When La2ScAg [Imm2] is calculated with r2SCAN, the number of electrons per f.u. not assigned to any atom is 0.02.
When Sc$_{4}$CS [C2/m, No. 12] is calculated with r2SCAN, the number of electrons per f.u. not assigned to any atom is 0.32.